formula & space group & theory & κ$_{ph}$,a (300 K, r2SCAN BTE) [W/(m K)] & phonon thermal conductivity along b at 300 K from r²SCAN Boltzmann transport calculations [W/(m K)] & c-axis lattice thermal conductivity at 300 K from the Boltzmann transport equation with r2SCAN [W/(m K)] & phonon mean free path at which the normalized cumulative κ$_{L}$ reaches 0.5 (BTE with r2SCAN, T = 300 K) [nm] & mean κ$_{lat}$ at 300 K with no phonon–isotope scattering (r2SCAN phonon BTE) [W/(m K)] & four-phonon scattering rate of heat-carrying phonons normalized to their total rate at 300 K (Boltzmann equation, r2SCAN functional) [%] \\
\hline
Ta2Se9 & P-1 & r²SCAN+rVV10 & 1.63 & 1.36 & 1.33 & 28.4 & 1.64 & 13.0 \\
ZnIn$_{2}$SnP$_{4}$ & I$\bar{4}$2m, no. 121 & r²SCAN+rVV10 & 39.70 & 39.70 & 39.81 & 469.2 & 42.28 & 21.6 \\
AgZnGaSe$_{3}$ & Cm, no. 8 & DFT (r2SCAN) & 1.91 & 2.68 & 1.89 & 53.1 & 2.19 & 29.4 \\
BiAl(BO₃)₂ & C2, #5 & DFT (r2SCAN) & 3.34 & 1.23 & 2.47 & 15.7 & 2.13 & 37.0 \\
Ag$_{2}$PdO$_{2}$ & Immm, no. 71 & DFT (r2SCAN) & 9.39 & 3.95 & 0.75 & 6.6 & 4.76 & 24.8 \\
Lu$_{2}$(CN$_{2}$)$_{3}$ (lutetium carbodiimide) & R$\bar{3}$c, no. 167 & DFT (r2SCAN) & 2.75 & 2.75 & 4.68 & 17.5 & 3.39 & 38.0 \\
Cu$_{2}$HgSiTe$_{3}$Se & Cm, no. 8 & r²SCAN+rVV10 & 1.95 & 1.98 & 1.77 & 91.3 & 1.87 & 21.0 \\
Cd$_{3}$InAlO$_{6}$ & R3m, no. 160 & DFT (r2SCAN) & 8.84 & 8.84 & 2.39 & 22.8 & 6.77 & 11.0 \\